{"formula": "SiO2(101) (α-cristobalite, single SiOH: 4.9 nm⁻²)", "case": "C atom (bonded to 3 H and Al; one of 2 alike) of intact adsorbed AlMe2(OiPr), adsorption density 0.61 nm⁻²", "xc": "r2SCAN on r2SCAN+rVV10 geometries", "Bader charge of C (ground state) [e]": -0.67, "Bader charge of C (with the core hole, counting its charge) [e]": -1.37, "adsorbate's gain of Bader electrons with the core hole (which overstates the charge transfer)": 0.07, "range of the initial-state C 1s shifts over the like atoms (highest less lowest) [eV]": 0.17}
{"formula": "4H-SiC", "sg": "P63mc", "case": "O on C's site next to P on Si's site, 4H polytype, charge +1, on the Si site with 4 C at 1.88 to 1.89 Å and the C site with 4 Si at 1.88 to 1.90 Å", "xc": "r²SCAN", "Bader charge of C (mean over 2 atoms 3.7 Å from the defect's centre) [e]": -2.73, "Bader charge of Si (mean over 2 atoms 4.2 Å from the defect's centre) [e]": 2.75}
{"formula": "(001)-oriented monoclinic HfO2 after surface hydroxylation (7.6 × 10¹⁴ OH/cm² in bridging sites)", "case": "C atom (in C6H17HfN2O; bonded to 3 H and N; one of 2 alike) of the adsorbed product of the step O-Hf(NEtMe)3* + H2O → O-Hf(NEtMe)2(OH)* + HNEtMe (earlier: Hf(NEtMe)4 binds at O-H and loses NEtMe as HNEtMe), adsorption density 0.95 nm⁻²", "xc": "r2SCAN on r2SCAN+rVV10 geometries", "remark": "the product may have lower forms", "Bader charge of C (ground state) [e]": 0.34, "Bader charge of C (with the core hole, counting its charge) [e]": -0.78, "adsorbate's gain of Bader electrons with the core hole (which overstates the charge transfer)": 0.14, "range of the initial-state C 1s shifts over the like atoms (highest less lowest) [eV]": 0.22}
{"formula": "am-Al2O3 with a surface OH concentration of 7.2 per nm²", "case": "C atom (in C2F3O2; bonded to 3 F and C) of reacted CF3COOH (split into C2F3O2 (on Al) and H (on O)), adsorption density 0.90 nm⁻²", "xc": "r2SCAN on r2SCAN+rVV10 geometries", "remark": "one small patch, and a learned potential made the glass; the surface is metastable, as it has a lower form; other products may be lower", "Bader charge of C (ground state) [e]": 1.87, "Bader charge of C (with the core hole, counting its charge) [e]": 0.94, "adsorbate's gain of Bader electrons with the core hole (which overstates the charge transfer)": 0.08}
{"formula": "Ir(111) with a quarter monolayer of O adsorbed at fcc hollows in a (2×2) pattern", "case": "C atom (in CH3; bonded to 3 H, and to Ir of the surface; one of 2 alike) of reacted GaMe3 (split into CH3Ga (on Ir) and 2 × CH3 (on Ir)), adsorption density 0.98 nm⁻²", "xc": "r2SCAN on r2SCAN+rVV10 geometries", "remark": "other products may be lower", "Bader charge of C (ground state) [e]": -0.21, "Bader charge of C (with the core hole, counting its charge) [e]": -1.10, "adsorbate's gain of Bader electrons with the core hole (which overstates the charge transfer)": 0.75}
{"formula": "(2×2)-O_hcp/Ru(0001) at θ_O = 0.25", "case": "C atom (in C8H10O2Ru; bonded to 2 H, C and Ru; one of 2 alike) of the adsorbed product of the step Ru(dmbd)(CO)3 → Ru(dmbd)(CO)2* + CO* (dmbd = 2,3-dimethylbutadiene), adsorption density 0.99 nm⁻²", "xc": "r2SCAN on r2SCAN+rVV10 geometries", "remark": "the product may have lower forms", "Bader charge of C (ground state) [e]": -0.11, "Bader charge of C (with the core hole, counting its charge) [e]": -1.20, "adsorbate's gain of Bader electrons with the core hole (which overstates the charge transfer)": 0.87, "range of the initial-state C 1s shifts over the like atoms (highest less lowest) [eV]": 0.06}
{"formula": "Mo(110), with half a layer of O in threefold hollows (2×1)", "case": "C atom (bonded to O and Ru, and to 3 Mo of the surface) of intact adsorbed tricarbonyl(2,3-dimethylbutadiene)ruthenium, coverage 0.89 per nm²", "xc": "r2SCAN on r2SCAN+rVV10 geometries", "remark": "at best metastable, as a reacted form is lower", "Bader charge of C (ground state) [e]": 0.00, "Bader charge of C (with the core hole, counting its charge) [e]": -0.59, "adsorbate's gain of Bader electrons with the core hole (which overstates the charge transfer)": 1.05}
{"formula": "gaseous 2,2,6,6-tetramethyl-3,5-heptanedione (enol) (Hthd)", "case": "C atom (bonded to 4 C; C-C 1.53 to 1.54 Å), isolated molecule", "xc": "r2SCAN on r2SCAN+rVV10 geometries", "Bader charge of C (ground state) [e]": 0.10, "Bader charge of C (with the core hole, counting its charge) [e]": -0.99}
{"formula": "Si(100)-(2×1), with one NH2 and one H on each dimer, and every NH2 on the same side of the row", "case": "C atom (bonded to 3 H and Al; one of 2 alike) of intact adsorbed AlMe2Cl, coverage 0.85 per nm²", "xc": "r2SCAN on r2SCAN+rVV10 geometries", "Bader charge of C (ground state) [e]": -0.70, "Bader charge of C (with the core hole, counting its charge) [e]": -1.37, "adsorbate's gain of Bader electrons with the core hole (which overstates the charge transfer)": 0.08, "range of the initial-state C 1s shifts over the like atoms (highest less lowest) [eV]": 0.08}